Formula	Symmetry	System	Method	Remark	Result
monoclinic HfO2	P21/c	Ta on Hf's site next to interstitial N, in its lowest form at each charge	DFT-HSE06	the pair may not be bound; the supercell may bias an open shell's anisotropy; not checked against measurements	lowest principal value of the defect elastic dipole, q = +3, Fermi energy at the valence-band maximum (expansion positive) -2.8 eV; P2 (principal elastic dipole components ordered P1 ≤ P2 ≤ P3, positive = expansive), q = +3, EF = E_VBM 6.1 eV; largest eigenvalue of the defect force-dipole tensor at charge +3, with the Fermi level at the valence band edge (positive when the defect expands the lattice) 8.5 eV
monoclinic gallia	-	O_i–Zr_Ga center, most stable configuration of each charge state	DFT-HSE06	not checked against measurements	lowest principal value of the defect elastic dipole, q = +1, Fermi energy at the valence-band maximum (expansion positive) 14.3 eV; P2 (principal elastic dipole components ordered P1 ≤ P2 ≤ P3, positive = expansive), q = +1, EF = E_VBM 17.9 eV; largest eigenvalue of the defect force-dipole tensor at charge +1, with the Fermi level at the valence band edge (positive when the defect expands the lattice) 20.6 eV
gallium(III) nitride	-	S_N–Cd_Ga center, most stable configuration of each charge state	DFT-r2SCAN	not checked against measurements	lowest principal elastic dipole moment at charge 0 (positive sign: defect expands the lattice) 21.9 eV; second-largest principal component of the elastic dipole tensor for charge state 0 (positive if the defect expands the lattice) 25.7 eV; highest principal component of the elastic dipole tensor, P_max (charge state 0, positive for expansion of the host) 25.9 eV
gallium(III) arsenide	-	Si_As–Ga_As center, most stable configuration of each charge state	DFT-HSE06	the spin is unsure	lowest principal value of the defect elastic dipole, q = +1, Fermi energy at the valence-band maximum (expansion positive) 0.8 eV; P2 (principal elastic dipole components ordered P1 ≤ P2 ≤ P3, positive = expansive), q = +1, EF = E_VBM 6.0 eV; largest eigenvalue of the defect force-dipole tensor at charge +1, with the Fermi level at the valence band edge (positive when the defect expands the lattice) 6.1 eV
alpha-quartz silicon dioxide	-	V_Si–Ge_Si center, most stable configuration of each charge state	DFT-r2SCAN	depends on the cell's size; not checked against measurements	lowest principal elastic dipole moment at charge 0 (positive sign: defect expands the lattice) -19.5 eV; second-largest principal component of the elastic dipole tensor for charge state 0 (positive if the defect expands the lattice) 4.3 eV; highest principal component of the elastic dipole tensor, P_max (charge state 0, positive for expansion of the host) 10.3 eV
indium(III) phosphide	-	V_P–As_P center, in the lowest-energy configuration along its migration path	DFT-PBEsol	a rival form or path lies close; the same calculation in r2SCAN missed its lab check	lowest principal value of the defect elastic dipole, q = -1, Fermi energy at the valence-band maximum (expansion positive) -12.7 eV; P2 (principal elastic dipole components ordered P1 ≤ P2 ≤ P3, positive = expansive), q = -1, EF = E_VBM -12.7 eV; largest eigenvalue of the defect force-dipole tensor at charge -1, with the Fermi level at the valence band edge (positive when the defect expands the lattice) -2.7 eV
HZO	Pc	Sc_Hf–C_O center, chemically ordered alloy, most stable configuration at every charge state	DFT-r2SCAN	the spin is unsure; not checked against measurements	lowest principal value of the defect elastic dipole, q = +1, Fermi energy at the valence-band maximum (expansion positive) 0.2 eV; P2 (principal elastic dipole components ordered P1 ≤ P2 ≤ P3, positive = expansive), q = +1, EF = E_VBM 6.4 eV; largest eigenvalue of the defect force-dipole tensor at charge +1, with the Fermi level at the valence band edge (positive when the defect expands the lattice) 8.6 eV
zinc-blende ZnS	F-43m	Ag on Zn's site, in its lowest form at each charge	DFT-r2SCAN	not checked against measurements	lowest principal value of the defect elastic dipole, q = +1, Fermi energy at the valence-band maximum (expansion positive) 2.6 eV; P2 (principal elastic dipole components ordered P1 ≤ P2 ≤ P3, positive = expansive), q = +1, EF = E_VBM 2.6 eV; largest eigenvalue of the defect force-dipole tensor at charge +1, with the Fermi level at the valence band edge (positive when the defect expands the lattice) 5.5 eV
germanium	-	H_i–Al_Ge center, most stable configuration of each charge state	DD-r²SCAN	-	lowest principal elastic dipole moment at charge 0 (positive sign: defect expands the lattice) 4.9 eV; second-largest principal component of the elastic dipole tensor for charge state 0 (positive if the defect expands the lattice) 5.0 eV; highest principal component of the elastic dipole tensor, P_max (charge state 0, positive for expansion of the host) 6.9 eV
rhombohedral lanthanum aluminum oxide	R-3c	point defect Sr_La, most stable configuration of each charge state	DD-r²SCAN	rough, as the host's stress is far from linear; not checked against measurements	lowest principal value of the defect elastic dipole, q = -1, Fermi energy at the valence-band maximum (expansion positive) -0.4 eV; P2 (principal elastic dipole components ordered P1 ≤ P2 ≤ P3, positive = expansive), q = -1, EF = E_VBM -0.4 eV; largest eigenvalue of the defect force-dipole tensor at charge -1, with the Fermi level at the valence band edge (positive when the defect expands the lattice) 1.2 eV
silicon	-	Pt_Si–N_Si center, most stable configuration of each charge state	DFT-r2SCAN	-	lowest principal value of the defect elastic dipole, q = +1, Fermi energy at the valence-band maximum (expansion positive) -23.7 eV; P2 (principal elastic dipole components ordered P1 ≤ P2 ≤ P3, positive = expansive), q = +1, EF = E_VBM -23.7 eV; largest eigenvalue of the defect force-dipole tensor at charge +1, with the Fermi level at the valence band edge (positive when the defect expands the lattice) -1.5 eV
argutite (germanium oxide)	-	point defect Fe_i, in the lowest-energy configuration along its migration path	DFT-r2SCAN	the supercell may bias an open shell's anisotropy; not checked against measurements	lowest principal value of the defect elastic dipole, q = +2, Fermi energy at the valence-band maximum (expansion positive) 9.6 eV; P2 (principal elastic dipole components ordered P1 ≤ P2 ≤ P3, positive = expansive), q = +2, EF = E_VBM 14.1 eV; largest eigenvalue of the defect force-dipole tensor at charge +2, with the Fermi level at the valence band edge (positive when the defect expands the lattice) 32.4 eV
4H-silicon carbide	-	Al_Si–Al_Si center, most stable configuration of each charge state	DFT-HSE06	not checked against measurements	lowest principal value of the defect elastic dipole, q = -1, Fermi energy at the valence-band maximum (expansion positive) 2.1 eV; P2 (principal elastic dipole components ordered P1 ≤ P2 ≤ P3, positive = expansive), q = -1, EF = E_VBM 13.2 eV; largest eigenvalue of the defect force-dipole tensor at charge -1, with the Fermi level at the valence band edge (positive when the defect expands the lattice) 16.7 eV
zinc(II) oxide	-	point defect Te_O, most stable configuration of each charge state	DFT-r2SCAN	not checked against measurements	lowest principal elastic dipole moment at charge 0 (positive sign: defect expands the lattice) 19.7 eV; second-largest principal component of the elastic dipole tensor for charge state 0 (positive if the defect expands the lattice) 19.7 eV; highest principal component of the elastic dipole tensor, P_max (charge state 0, positive for expansion of the host) 19.8 eV
cubic yttrium(III) oxide	Ia-3	point defect Sc_Y, most stable configuration of each charge state	DFT-r2SCAN	the supercell may bias an open shell's anisotropy; not checked against measurements	lowest principal value of the defect elastic dipole, q = -1, Fermi energy at the valence-band maximum (expansion positive) -6.4 eV; P2 (principal elastic dipole components ordered P1 ≤ P2 ≤ P3, positive = expansive), q = -1, EF = E_VBM -4.3 eV; largest eigenvalue of the defect force-dipole tensor at charge -1, with the Fermi level at the valence band edge (positive when the defect expands the lattice) -2.2 eV
tetragonal rutile stannic oxide	-	V_Sn–Sb_Sn center, most stable configuration of each charge state	DD-r²SCAN	the supercell may bias an open shell's anisotropy; not checked against measurements	lowest principal value of the defect elastic dipole, q = -2, Fermi energy at the valence-band maximum (expansion positive) 1.2 eV; P2 (principal elastic dipole components ordered P1 ≤ P2 ≤ P3, positive = expansive), q = -2, EF = E_VBM 4.0 eV; largest eigenvalue of the defect force-dipole tensor at charge -2, with the Fermi level at the valence band edge (positive when the defect expands the lattice) 11.1 eV
sapphire (aluminium oxide)	-	Zn_Al–Si_Al center, most stable configuration of each charge state	DD-r²SCAN	not checked against measurements	lowest principal elastic dipole moment at charge 0 (positive sign: defect expands the lattice) 2.7 eV; second-largest principal component of the elastic dipole tensor for charge state 0 (positive if the defect expands the lattice) 3.3 eV; highest principal component of the elastic dipole tensor, P_max (charge state 0, positive for expansion of the host) 3.3 eV
boron nitride	F-43m	C_B–C_B center, most stable configuration of each charge state	DD-r²SCAN	not checked against measurements	lowest principal elastic dipole moment at charge 0 (positive sign: defect expands the lattice) -6.0 eV; second-largest principal component of the elastic dipole tensor for charge state 0 (positive if the defect expands the lattice) 12.1 eV; highest principal component of the elastic dipole tensor, P_max (charge state 0, positive for expansion of the host) 12.8 eV
gallium(III) phosphide	-	point defect Au_Ga, most stable configuration of each charge state	DD-r²SCAN	not checked against measurements	lowest principal value of the defect elastic dipole, q = -1, Fermi energy at the valence-band maximum (expansion positive) -2.7 eV; P2 (principal elastic dipole components ordered P1 ≤ P2 ≤ P3, positive = expansive), q = -1, EF = E_VBM 3.4 eV; largest eigenvalue of the defect force-dipole tensor at charge -1, with the Fermi level at the valence band edge (positive when the defect expands the lattice) 3.4 eV
magnesia	-	point defect Sn_i, in the lowest-energy configuration along its migration path	DFT-r2SCAN	not checked against measurements	lowest principal value of the defect elastic dipole, q = +2, Fermi energy at the valence-band maximum (expansion positive) 37.8 eV; P2 (principal elastic dipole components ordered P1 ≤ P2 ≤ P3, positive = expansive), q = +2, EF = E_VBM 37.8 eV; largest eigenvalue of the defect force-dipole tensor at charge +2, with the Fermi level at the valence band edge (positive when the defect expands the lattice) 46.2 eV
ZrSiO4	I41/amd	La on Zr's site next to P on Si's site, in its lowest form at each charge	HSEsol	not checked against measurements	lowest principal value of the defect elastic dipole, q = -2, Fermi energy at the valence-band maximum (expansion positive) 28.2 eV; P2 (principal elastic dipole components ordered P1 ≤ P2 ≤ P3, positive = expansive), q = -2, EF = E_VBM 31.8 eV; largest eigenvalue of the defect force-dipole tensor at charge -2, with the Fermi level at the valence band edge (positive when the defect expands the lattice) 40.4 eV
CuAu-type InGaAs2	-	point defect Ir_Ga, chemically ordered alloy, most stable configuration at every charge state	DFT-r2SCAN	not checked against measurements	lowest principal value of the defect elastic dipole, q = +2, Fermi energy at the valence-band maximum (expansion positive) -2.7 eV; P2 (principal elastic dipole components ordered P1 ≤ P2 ≤ P3, positive = expansive), q = +2, EF = E_VBM 1.9 eV; largest eigenvalue of the defect force-dipole tensor at charge +2, with the Fermi level at the valence band edge (positive when the defect expands the lattice) 1.9 eV
zinc(II) selenide	-	N_Se–Cl_Se center, most stable configuration of each charge state	DD-r²SCAN	not checked against measurements	lowest principal elastic dipole moment at charge 0 (positive sign: defect expands the lattice) -11.5 eV; second-largest principal component of the elastic dipole tensor for charge state 0 (positive if the defect expands the lattice) -11.2 eV; highest principal component of the elastic dipole tensor, P_max (charge state 0, positive for expansion of the host) -7.9 eV
monoclinic zirconium oxide	P2_1/c	Y_Zr–La_Zr center, most stable configuration of each charge state	DFT-HSE06	the pair may not be bound; not checked against measurements	lowest principal value of the defect elastic dipole, q = -2, Fermi energy at the valence-band maximum (expansion positive) 19.7 eV; P2 (principal elastic dipole components ordered P1 ≤ P2 ≤ P3, positive = expansive), q = -2, EF = E_VBM 28.9 eV; largest eigenvalue of the defect force-dipole tensor at charge -2, with the Fermi level at the valence band edge (positive when the defect expands the lattice) 34.3 eV